When ordered RuGe₀.₂₅Si₀.₇₅ [R3, No. 146] ((112̄0) in-plane biaxial strain of +2.4%) is calculated with PBEsol (remark: without LO-TO splitting), the ω_max(Γ) is 434 cm^-1.